Simulation summary

[DFT-r2SCAN] GeO6Sc2Zn (R3, no. 146): elastic constant C13 = 80.19 GPa, elastic constant C33 = 206.4 GPa, elastic constant C44 = 61.79 GPa, Poisson's ratio (Hill average) = 0.301
[DFT-PBEsol] NbRu2Ti (P4/mmm, no. 123): elastic constant C13 = 195.6 GPa, elastic constant C33 = 342.8 GPa, elastic constant C44 = 92.94 GPa
[DFT (LDA)] NiSn2Zn (P-3m1, no. 164): elastic constant C13 = 57.59 GPa, elastic constant C33 = 181.9 GPa, elastic constant C44 = 50.39 GPa
[DFT-PBE] TiAlC2 (R-3m): elastic constant C13 = 151.3 GPa, elastic constant C33 = 324.5 GPa, elastic constant C44 = 79.12 GPa, Poisson's ratio (Hill average) = 0.309, longitudinal speed of sound in a polycrystal = 9.115 km/s, transverse speed of sound in a polycrystal = 4.788 km/s
[DFT-PBEsol] ordered AlP0.5As0.5 (R3m, no. 160): elastic constant C13 = 42.46 GPa, elastic constant C33 = 152.8 GPa, elastic constant C44 = 37.23 GPa, Poisson's ratio (Hill average) = 0.273, Vickers hardness (empirical estimate) = 6.387 GPa, longitudinal speed of sound in a polycrystal = 6.661 km/s
[DFT-PBEsol] ordered LiTa0.5Nb0.5O3 (R-3, no. 148): elastic constant C13 = 104.8 GPa, elastic constant C33 = 285.3 GPa, elastic constant C44 = 111.3 GPa, Poisson's ratio (Hill average) = 0.227, longitudinal speed of sound in a polycrystal = 6.833 km/s, transverse speed of sound in a polycrystal = 4.062 km/s
[DFT-PBEsol] AlInO3 (R3c, no. 161): elastic constant C13 = 95.99 GPa, elastic constant C33 = 255.5 GPa, elastic constant C44 = 93.91 GPa
[DFT-PBEsol] Zn2SeTe (P3m1): elastic constant C13 = 32.42 GPa, elastic constant C33 = 110.4 GPa, elastic constant C44 = 20.82 GPa
[DFT-PBEsol] Zn4Se3Te (P3m1): elastic constant C13 = 34.61 GPa, elastic constant C33 = 116.5 GPa, elastic constant C44 = 21.57 GPa, Poisson's ratio (Hill average) = 0.308
[DFT-PBEsol] CoNi2Pt3 (P4/mmm, no. 123): elastic constant C13 = 194.6 GPa, elastic constant C33 = 327.3 GPa, elastic constant C44 = 137.6 GPa, largest spin moment on one atom = 1.878 μB, Poisson's ratio (Hill average) = 0.306, longitudinal speed of sound in a polycrystal = 4.944 km/s
[DFT-PBEsol] Ge2NiPtTi2 (R3m, no. 160): elastic constant C13 = 105.3 GPa, elastic constant C33 = 286.5 GPa, elastic constant C44 = 70.35 GPa, Poisson's ratio (Hill average) = 0.304, longitudinal speed of sound in a polycrystal = 5.514 km/s, transverse speed of sound in a polycrystal = 2.924 km/s
[DFT (LDA)] ordered ZnSe0.8Te0.2 (R3m, no. 160): elastic constant C13 = 40.31 GPa, elastic constant C33 = 122.0 GPa, elastic constant C44 = 24.93 GPa, Poisson's ratio (Hill average) = 0.310, longitudinal speed of sound in a polycrystal = 4.352 km/s, transverse speed of sound in a polycrystal = 2.285 km/s
[DFT-PBEsol] GeSi11 (P-4m2, no. 115): elastic constant C13 = 58.74 GPa, elastic constant C33 = 150.5 GPa, elastic constant C44 = 72.34 GPa
[PBE+D3(BJ)] ordered WSe1.25Te0.75 (P3m1, no. 156): elastic constant C13 = 14.56 GPa, elastic constant C33 = 71.49 GPa, elastic constant C44 = 26.17 GPa
[DFT-PBEsol] Cd4Hg2SSe5 (P3m1, no. 156) (remark: doubtful): elastic constant C13 = 37.98 GPa, elastic constant C33 = 83.50 GPa, elastic constant C44 = 13.14 GPa
[DFT-PBE] ordered Mg0.2Cd0.8Se (R3m, no. 160): elastic constant C13 = 30.44 GPa, elastic constant C33 = 74.43 GPa, elastic constant C44 = 13.13 GPa, Poisson's ratio (Hill average) = 0.349, longitudinal speed of sound in a polycrystal = 3.639 km/s, transverse speed of sound in a polycrystal = 1.754 km/s
[DFT-PBEsol] GaInS3 (R32, no. 155): elastic constant C13 = 57.30 GPa, elastic constant C33 = 133.7 GPa, elastic constant C44 = 22.61 GPa
[DFT-PBE] ordered LiCl0.75Br0.25 (R-3m, no. 166): elastic constant C13 = 14.63 GPa, elastic constant C33 = 61.23 GPa, elastic constant C44 = 17.17 GPa, Poisson's ratio (Hill average) = 0.242, longitudinal speed of sound in a polycrystal = 4.739 km/s, transverse speed of sound in a polycrystal = 2.766 km/s
[DFT-PBE] TiMoN2 (P-3m1): elastic constant C13 = 170.0 GPa, elastic constant C33 = 747.1 GPa, elastic constant C44 = 247.1 GPa
[DFT-PBE] ordered Cd0.4Hg0.2Zn0.4S (R3m, no. 160): elastic constant C13 = 38.96 GPa, elastic constant C33 = 106.4 GPa, elastic constant C44 = 17.96 GPa, Poisson's ratio (Hill average) = 0.339, longitudinal speed of sound in a polycrystal = 4.119 km/s, transverse speed of sound in a polycrystal = 2.031 km/s
[DFT-PBE] Cd2MnS3 (P3m1, no. 156) (remark: not the ground state): elastic constant C13 = 38.08 GPa, elastic constant C33 = 88.48 GPa, elastic constant C44 = 14.86 GPa, largest spin moment on one atom = 4.149 μB, Poisson's ratio (Hill average) = 0.359
[DFT-PBEsol] InAl2P2As (P3m1): elastic constant C13 = 41.38 GPa, elastic constant C33 = 143.9 GPa, elastic constant C44 = 33.94 GPa
[rVV10] MoSeTe (P6_3mc, no. 186): elastic constant C13 = 14.86 GPa, elastic constant C33 = 54.92 GPa, elastic constant C44 = 15.39 GPa, Poisson's ratio (Hill average) = 0.237
[DFT-PBEsol] C2HfSi (P6_3mc, no. 186): elastic constant C13 = 127.7 GPa, elastic constant C33 = 267.7 GPa, elastic constant C44 = 29.91 GPa